crystal & system & method & remark & C$\bar{1}$3 A$_{iso}$ for the atom with the most unpaired spin in the -2 charge state [MHz] \\
\hline
V_Si near the SiO$_{2}$/4H-SiC(1$\bar{1}$00) interface & in 4H-SiC, d = 5.6 Å from interface 2, site CN = 4 (C) & HSE06 hybrid DFT & one site in one model; this method missed its lab check & 67.2 \\